Calculated properties

According to DFT (PBEsol), the band of the antisymmetric deformation of CH3 bonded to Hf (mixed with the bend of CH bonded to two C and Hf; 2 modes per cell) at the reacting site after the step O-H* + Hf(MeCp)2Me(OMe) → O-Hf(MeCp)Me(OMe)* + MeCpH on (101) surface of α-cristobalite SiO2 with 4.9 Q³ silanols/nm² (1.6 nm² surface cell) (remark: not checked against measurements; the product may have lower forms; rough, from few k-points) has an infrared intensity (per cell, summed over both in-plane directions) of 6.7 km/mol.